DFT results

r2SCAN+rVV10 run on RbKCa₄Cl₁₀ (No. 12) finished: calculated band gap = 6.32 eV